When Ag3Se4V (P-43m) is calculated with LDA (remark: doubtful), the electron band mass is 2.64 m_e. When BrInS2Sn (P21/m) is calculated with rev-vdW-DF2, the electron band mass is 0.47 m_e. When MgP2Zn2 (P-3m1) is calculated with GGA-PBEsol, the electron band mass is 0.21 m_e. We ran AK13 on B3Ba4LiN6 (Im-3m) (remark: doubtful) and found that its electron band mass is 1.04 m_e. When Ge4SiSn (I-4m2) is calculated with LAK, the electron band mass is 0.05 m_e. We ran r²SCAN on SiTe4Tl2Zn (I-42m) and found that its electron band mass is 0.46 m_e. When AlAs5BGa3 (Cm) is calculated with PBEsol+D3(BJ), the electron band mass is 0.29 m_e. When BaIn2O4 (Fd-3m) is calculated with r²SCAN, the electron band mass is 0.31 m_e. When RbKScSbTe4 (P2/m) is calculated with HSE06 (remark: doubtful), the electron band mass is 0.21 m_e. We ran r²SCAN on Cs2HgTe2 (Ibam) (remark: doubtful) and found that its electron band mass is 1.36 m_e. We ran MGGAC on CsKTe3 (Cmc21) and found that its electron band mass is 0.46 m_e. We ran SG4 on chalcopyrite BeCN2 and found that its electron band mass is 0.38 m_e. When Cs2GeI4 (I4/mmm) is calculated with HSEsol, the electron band mass is 0.16 m_e. When As2Cs5Cu (R-3m) is calculated with BEEF-vdW, the electron band mass is 0.23 m_e. When a sheet of ZnTe (R-3m) (2 layers) is calculated with HSE06+D3, the electron band mass is 0.11 m_e. We ran r2SCAN+rVV10 on Ge2Bi3SbTe8 (Cm) (remark: doubtful) and found that its electron band mass is 0.20 m_e. When Br4Cs2Mg (I4/mmm) is calculated with MS1, the electron band mass is 0.41 m_e. We ran TASK on a sheet of boron monoselenide (R3m) (layer count 2) (remark: doubtful) and found that its electron band mass is 0.29 m_e. When BaO14Sr5Ti4 (Cmmm) is calculated with GGA-PBEsol, the electron band mass is 0.58 m_e. We ran GGA-PBEsol on Ba2CaSrTe4 (P2/m) (remark: doubtful) and found that its electron band mass is 0.34 m_e. We ran r²SCAN on BaBi2SSr3 (I4mm) and found that its electron band mass is 0.12 m_e. We ran r²SCAN on BCl2H8InNa4O8 (P-4m2) and found that its electron band mass is 0.53 m_e. We ran r2SCAN+rVV10 on BrF2GeTl (P21/m) (remark: doubtful) and found that its electron band mass is 0.83 m_e. When a sheet of Nb2Mo2O11 (R-3m) (1 layer) is calculated with r2SCAN+D3(BJ), the electron band mass is 0.60 m_e.